crystal	space group	functional	shear modulus [GPa]	Young's modulus [GPa]	observed
monoclinic tin(II) oxalate	No. 15	r2SCAN+rVV10	10	25	-
AgSn4	Ccce	r²SCAN	8	24	-
cubic manganese mononitride	No. 216	r²SCAN	38	107	-
hexagonal CeRu3B2	No. 191	r²SCAN	111	289	-
tetragonal Nd2MgSb4	No. 115	r2SCAN+rVV10	32	81	-
rhombohedral PbSnSe2	No. 166	r²SCAN	31	77	-
bcc antimony	-	r2SCAN+rVV10	21	57	Sb (A7, R-3m): shear modulus = 20.7 GPa; Sb (R-3m): Young's modulus = 77.9 GPa (as-cast)
Ca4Ti4O11	P1	r2SCAN+U	82	209	-